Simulation summary

Mo at a (10-13)[1-210] STGB in hcp Ru, substitutional (Ru replaced), solute loading 4.5 atoms per nm² by r²SCAN + Landauer transport (remark: this method missed its lab check on pure metals' clean boundaries; may not be converged) → specific resistance added to the clean boundary's 0.079 fΩ m², specific resistance 0.398 fΩ m², mean electron reflection probability 41.1 %, Landauer conductance per area 1.034 ×10¹⁵ S/m²
amorphous WO3 with 4.1 OH/nm² (model of the native oxide on W), reaction O-H* + MoCl5 → O-MoCl4* + HCl at a full inhibitor layer of butylphosphonic acid (bound by BuPO3H2 + OH* → PC4H10O3* + H2O; 1.4 per nm²), less one molecule per cell,, 1.46 nm² periodic slab model by rev-vdW-DF2//r²SCAN+rVV10 (remark: not checked against measurements; one patch of a glass that a learned potential made) → transition-state energy (relative to the separated reactants) -0.19 eV, activation barrier (from the adsorbed state) 0.61 eV, shift of the transition-state energy by the inhibitor (inhibited less uninhibited surface, each at its best site) -0.08 eV, reaction energy (from the separated reactants to the adsorbed products) -0.79 eV, reaction energy (from the separated reactants to the separated products) -0.49 eV
indium phosphide (F-43m), ordered alloy with Ga substituting for 1 of 8 In atoms, F-43m In7GaP8 simulation cell, zero net charge by RPBE → mean lattice constant a (of the host's cell) 5.961 Å
gaseous Fe(NO)2, name: dinitrosyliron by ωB97M-V//ωB97X-D3(BJ) (remark: not checked against measurements; unsure, as CCSD(T) disagrees; spin-contaminated; not a one-electron transition, so may not be a spectrum's first strong band) → vertical ionization energy 9.51 eV
wurtzite gallium nitride (P63mc), F–O complex (F_i–O_N), charge 0, atom: O with 3 Ga at 1.86 to 1.96 Å and 1 F at 2.22 Å, part of the defect by DFT-r2SCAN → Bader charge of O (ground state) -1.31 e
the gas-phase dissociative electron attachment e⁻ + Ge(CF3) → Ge⁻ + CF3 by CCSD(T)//ωB97X-D3(BJ) (remark: not checked against measurements) → thermochemical threshold energy at 0 K 1.28 eV
polar orthorhombic (Pca21) ZrO2 with Sc on 12.5% of the cation sites and Nb on 12.5% of the cation sites, stress-free, one quasi-random Zr24Sc4Nb4O64 cell by DFT (LDA) → mean static permittivity (at fixed strain) 25.9, static permittivity along the long axis a (at fixed strain) 22.7, static permittivity along b (at fixed strain) 28.2, static permittivity along the polar axis c (at fixed strain) 26.7
Br/MoSi2(110) (atomic adlayer, tetragonal substrate, Mo/Si termination), periodic surface cell of 1.25 square nanometres by RPBE//rev-vdW-DF2 (remark: not checked against measurements; the surface itself rearranges) → mean formation energy per adsorbate (8.8 per nm², against Br2(g)) -1.00 eV, mean formation energy per adsorbate (9.6 per nm², against Br2(g)) -0.92 eV, mean formation energy per adsorbate (10.4 per nm², against Br2(g)) -0.74 eV
quartz (silica) (P3221), interstitial Au atom (Au_i) by G0W0 from r²SCAN + r²SCAN relaxation energies (remark: a lower state may be missing; spin-orbit coupling matters here, and is left out; less sure for a partly filled d or f shell; an unsure finite-size correction; the carriers may be the host's own; a charge may not be stable; the host's gap may be too narrow; not converged with the cell's size; not checked against measurements) → transition level above valence band (+2/+1) 1.36 eV
first transition state in the aqueous oxidation of the Si-H bond of Si(GeH3)(OH)2-H (a cluster model of SiGe) by HO2⁻, 3 further explicit waters, etchant at 1 mol/L, multistep oxidation; at this point: Si-O forms by ωB97M-V/SMD//B3LYP-D4 → Si-H Wiberg bond order (bond to the leaving group) 0.82, intrinsic atomic orbital charge on the central Si 1.26 e, intrinsic atomic orbital charge on the leaving H -0.25 e, Si-O Wiberg bond order (forming bond) 0.18
CH2NC* decomposition to CH2* and CN* over the N-terminated (10-11) facet of epsilon-TaN by rev-vdW-DF2 (remark: this method missed its lab check) → activation barrier from the adsorbed reactant 0.96 eV
adsorbed CH3F on clean Pnma NiSi(010), with b the shortest cell edge, non-dissociative adsorption, θ = 0.89 nm⁻² by vdW-DF2 (remark: not checked against measurements; the thin slab distorts; the surface is metastable, as it has a lower form) → adsorption energy (negative if bound) -0.21 eV
CH3Cl adsorbate on Mo(110) by optB88-vdW//rev-vdW-DF2 (remark: the same calculation in rev-vdW-DF2 missed its lab check on binding energies) → harmonic free energy of adsorption at 10 Pa (200 °C) 0.41 eV, harmonic free energy of adsorption at 10 Pa (300 °C) 0.63 eV, harmonic free energy of adsorption at 10 Pa (400 °C) 0.85 eV
a-SiCN:H with 21 at.% H (modeled as Si46N32C26H28), one Ar atom, bottleneck ring of one model cell (8 Si, 4 C, 4 N), center-to-nearest-atom distance 1.57 Å in the undisturbed glass, minimum contact distance 2.12 Å (Ar···H) by transition-state theory on r²SCAN+rVV10 (remark: not checked against measurements; the glass is a bond-switching model; uncertain by an order of magnitude or more; a real film may be far more permeable) → log10 of the permeability in mol/(m s Pa) (that cell's, dilute gas, 25 °C) -48.1, log10 of the permeability in mol/(m s Pa) (that cell's, dilute gas, 200 °C) -35.6, log10 of the permeability in mol/(m s Pa) (that cell's, dilute gas, 400 °C) -29.2
reaction Al(C2H5)* → Al* + C2H5* on Al-terminated RuAl(100) by harmonic transition-state theory on optB88-vdW//rev-vdW-DF2 (remark: the same calculation in rev-vdW-DF2 missed its lab check on barriers) → log10 of the forward rate constant in s⁻¹ (200 °C) 11.7, log10 of the forward rate constant in s⁻¹ (300 °C) 11.8, log10 of the forward rate constant in s⁻¹ (400 °C) 11.9, log10 of the backward rate constant in s⁻¹ (300 °C, per site at unit coverages) 9.2
zinc-blende aluminum arsenide, Sn substitutional on As (SnAs), charge state -1 by DFT-HSE06 → distance from Sn to Al (the 4 nearest Al) 2.55 Å, stretching force constant between Sn and Al (the 4 nearest Al) 7.7 eV/Å²